formula; symmetry; theory; calculated band gap Eg [eV]
Ca2SOCl2; C2; TASK; 2.95